First-principles data

alpha-LiAlO₂ (#166), +0.8% uniaxial strain along [1-100] | GW (G0W0@PBE) | calculated energy band gap: 8.8 eV
Na₃SI (#221) | GW (G0W0@PBE) | calculated energy band gap: 4.2 eV
Bi₂CrIrO₆ (#99), on the lattice of Bi2CrCoO6 | PBEsol | calculated energy band gap: 0.0 eV
Cd3STe2 (I-4m2) | B3LYP | calculated energy band gap: 1.6 eV
Ba₄Se₃S (#221) | LAK | calculated energy band gap: 2.6 eV
AgInTe₂ (#160), -2.4% biaxial strain in the (11-20) plane | PBE | calculated energy band gap: 0.0 eV [experiment: unstrained AgInTe2 (chalcopyrite, I-42d): band gap = 0.96 eV]
Ag₂Cu₃NiSn₂ (#6), -3.6% biaxial strain in the (001) plane | AM05 | calculated energy band gap: 0.0 eV
SrSnO3 (Imma), -3% biaxial strain in the (001) plane | WC | calculated energy band gap: 2.1 eV [experiment: unstrained SrSnO3 (perovskite, Pnma): optical gap = 4.06 eV]
W₂O₃S₃ (#35), +0.5% uniaxial strain along [010] | PBE+D3(BJ) | calculated energy band gap: 0.0 eV
Rb2SnF6 (P-3m1), on the lattice of Cs2SnF6 | HSE06@PBE | calculated energy band gap: 7.6 eV
EuAl₄ (#139) | PBE | calculated energy band gap: 0.0 eV
hexagonal La₂O₃, +2% uniaxial strain along [0001] | PBE+D3(BJ) | calculated energy band gap: 3.9 eV [experiment: unstrained La2O3 (P-3m1): band gap = 6.0 eV (indirect, approximate)]
MgPbS₂ (#59), -2% uniaxial strain along [100] | HSE06@PBE | calculated energy band gap: 1.6 eV
K2TaNbO6 (P4/mmm) | LDA | calculated energy band gap: 1.6 eV [experiment: KTa0.5Nb0.5O3 (alloy): band gap = 3.6 eV]
Cu₂SSe (#99) | rev-vdW-DF2 | calculated energy band gap: 0.0 eV
SrZnOsO4 (I4mm), at 6 GPa | r2SCAN+SOC | calculated energy band gap: 0.0 eV
PbMn2GeO6 (P4mm) | PBEsol | calculated energy band gap: 0.0 eV
B₁₂GeC₂ (#8), -1.2% uniaxial strain along [001] | GLLB-SC | calculated energy band gap: 3.7 eV
W₄S₅Se₃ (#156), -1% biaxial strain in the (0001) plane | PBE0@PBE | calculated energy band gap: 1.9 eV
HfTaMoC3 (P-3m1) | LDA | calculated energy band gap: 0.0 eV
Mg3ZnGe2O8 (R-3m) | HSE06 | calculated energy band gap: 4.2 eV
ScBN2 (P-6m2), on the lattice of AlBN2 | r2SCAN+rVV10 | calculated energy band gap: 0.0 eV
wurtzite SiGe (P63mc) | GW (G0W0@PBEsol) | calculated energy band gap: 0.9 eV [experiment: Si0.5Ge0.5 (alloy, amorphous): optical gap = 1.45 eV (film, hydrogenated a-Si,Ge:H, about 50 at.% Ge, glow discharge, Tauc plot)]
L11 PtCu (R-3m), +1% uniaxial strain along [0001] | optB86b-vdW | calculated energy band gap: 0.0 eV